DFT results

| Compound | Space group | Case | Theory | Result |
|---|---|---|---|---|
| Mn₂FePd₉ | No. 164 | - | r²SCAN | heat of formation -0.31 eV per atom |
| MnCo₃ | No. 194 | +1% (0001) biaxial strain | MACE-MPA-0 (machine-learned potential) | strain energy per atom 2.011 meV/atom; mean in-plane stress (negative in compression) 2.831 GPa |
| Ta₃PdAu₂ | No. 123 | - | GGA-PBEsol | density of states N(E) averaged over approximately EF ± 0.2 eV 0.666 states/eV per atom; Hill-averaged shear modulus GH 84.87 GPa; isotropic Young's modulus in the Voigt–Reuss–Hill (VRH) scheme 225.6 GPa; elastic stiffness constant C11 354.5 GPa; elastic stiffness constant C12 116.0 GPa; elastic stiffness constant C13 178.8 GPa |
| Pd4Ag5 | C2/m | - | GGA-PBEsol | heat of formation -0.04 eV per atom |